Calculated properties

At the DD-r2SCANH level, R-Nb$_{2}$O$_{5}$ (+1% uniaxial strain along [010]) shows a calculated bandgap energy of 4.4 eV. Measurements on unstrained Nb2O5 (phase not stated) find a band gap of 3.41 eV.
According to evGW@r2SCAN, KNaBa2Br6 (R3) has a calculated bandgap energy of 7.6 eV.
At the revM06 level, tetragonal BiCa$_{4}$TeSBr (I-4m2, No. 119) shows a calculated bandgap energy of 3.3 eV.
According to hybrid DFT (HSE06), orthorhombic PtBa$_{2}$O$_{4}$ (Cmmm, No. 65) has a calculated bandgap energy of 2.0 eV.
According to hybrid DFT (HSE06), monoclinic Zn$_{4}$HgCdSe$_{2}$Te$_{4}$ (C2, No. 5) has a calculated bandgap energy of 1.3 eV.
According to DFT (PBEsol), rhombohedral ZnPt$_{3}$CaSr (R3m, No. 160) (at 10 GPa) has a calculated bandgap energy of 0.0 eV.
At the DFT (LDA) level, trigonal In$_{3}$P$_{2}$As (P-3m1, No. 164) (-1% uniaxial strain along [0001]) shows a calculated bandgap energy of 0.0 eV.
At the DFT (r2SCAN) level, tetragonal Tl$_{2}$MgSiSe$_{4}$ (I-42m, No. 121) (+1% biaxial strain in the (001) plane) shows a calculated bandgap energy of 1.0 eV.